Simulation summary

gaseous GeO(OH)2, name: dihydroxooxogermanium by binary-encounter-Bethe (BEB) theory on G0W0 levels//ωB97X-D3(BJ) (remark: not checked against measurements) → total electron-impact ionization cross section at 100 eV 8.45 Å², total electron-impact ionization cross section at 200 eV 7.12 Å², total electron-impact ionization cross section at 500 eV 4.38 Å², total electron-impact ionization cross section at 1000 eV 2.71 Å²
gaseous VOF2, name: difluorooxovanadium by binary-encounter-Bethe (BEB) theory on G0W0 levels//ωB97X-D3(BJ) (remark: not checked against measurements) → total electron-impact ionization cross section at 100 eV 7.09 Å², total electron-impact ionization cross section at 200 eV 6.49 Å², total electron-impact ionization cross section at 500 eV 4.30 Å², total electron-impact ionization cross section at 1000 eV 2.74 Å²
gaseous RuHF2, name: difluorohydridoruthenium by binary-encounter-Bethe (BEB) theory on G0W0 levels//ωB97X-D3(BJ) (remark: not checked against measurements) → total electron-impact ionization cross section at 100 eV 8.13 Å², total electron-impact ionization cross section at 200 eV 7.14 Å², total electron-impact ionization cross section at 500 eV 4.58 Å², total electron-impact ionization cross section at 1000 eV 2.88 Å²
gaseous AlBr2I, name: dibromoiodoaluminium by binary-encounter-Bethe (BEB) theory on G0W0 levels//ωB97X-D3(BJ) (remark: not checked against measurements) → total electron-impact ionization cross section at 100 eV 14.9 Å², total electron-impact ionization cross section at 200 eV 10.9 Å², total electron-impact ionization cross section at 500 eV 5.96 Å², total electron-impact ionization cross section at 1000 eV 3.51 Å²